formula  symmetry  system  method  ⟨d(Mg–C)⟩ over 4 C neighbors of the defect Mg [Å]
4H-SiC  P63mc  As on Si's site next to Mg on Si's site, 4H polytype, charge +1, Cs symmetry  RPBE at r2SCAN's lattice  2.095